Simulation summary

Task: estimate the PBEsol+D3 result for BaSnF6 (space group R-3m) (remark: doubtful: it includes the strain energy of another functional's geometry).
Answer: formation energy from the elements -3.29 eV atom⁻¹

Task: estimate the SevenNet-0 (machine-learned potential) result for HfZrN2O (space group I4mm).
Answer: wavenumber of the lowest-lying optical phonon at the Brillouin zone centre (negative if imaginary) 143.7 cm^-1

Task: estimate the DFT (r2SCAN) result for ScIn2AlN4 (space group Cmmm).
Answer: wavenumber of the lowest-lying optical phonon at the Brillouin zone centre (negative if imaginary) 79.01 cm^-1

Task: estimate the DFT (PBEsol) result for Ag3VS2Te2 (space group Cmm2).
Answer: formation energy from the elements -0.26 eV atom⁻¹

Q: What does DFT (r2SCAN) give for LaBiO2Se (space group P21/m) (-3% uniaxial strain along [001])?
A: The d_max from La to its first coordination shell is 2.441 Å and the average transverse strain is 1.049 %.

Q: What does SevenNet-l3i5 (machine-learned potential) give for Mg2ZrTiO6 (space group C2/m)?
A: The V/N is 11.3 Å³/atom.

Task: estimate the SevenNet-0 (machine-learned potential) result for ReInAl2 (space group I4/mmm).
Answer: V/N 16.1 Å³/atom

Q: What does DFT (r2SCAN) give for Mg3ZnSe2Te2 (space group C2)?
A: The average nearest-neighbor distance around Zn (CN = 4) is 2.571 Å and the average nearest-neighbor distance around Mg (CN = 4) is 2.685 Å.

Q: What does DFT (PBEsol) give for Cu2InScO4 (space group P2/m)?
A: The V/N is 13.1 Å³/atom.

Task: estimate the SevenNet-0 (machine-learned potential) result for In2GeSTe2 (space group P3m1) (remark: without LO-TO splitting).
Answer: highest Γ-point phonon frequency 183 cm^-1

Task: estimate the DFT (r2SCAN) result for Ba4MgZn (space group P4/mmm).
Answer: DOS within ~0.2 eV of EF 0.993 states/eV per atom

Q: What does DFT (r2SCAN) give for MgSbS2I (space group C2/m)?
A: The direction-averaged hole mass mh (harmonic mean) is 0.715 mₑ and the Γ-point frequency of the computational cell's topmost phonon branch is 342.4 cm^-1.